{"compound": "CdFeF4", "space_group": "Pmn21", "method": "r2SCAN+U", "magnetic moment [μB/atom]": 0.00}
{"compound": "hexagonal Na3OI", "space_group": "#194", "method": "r2SCAN", "magnetic moment [μB/atom]": 0.00}